Q: What does r²SCAN+rVV10 give for Cr1 Se3 Sn1 in P2$_1$/m?
A: The phonon free energy at 50 K is 27 meV per atom, the phonon free energy at 100 K is 22 meV per atom, the phonon free energy at 200 K is 1 meV per atom, the phonon free energy at 298 K is -32 meV per atom, the phonon free energy at 600 K is -176 meV per atom and the phonon free energy at 1000 K is -427 meV per atom.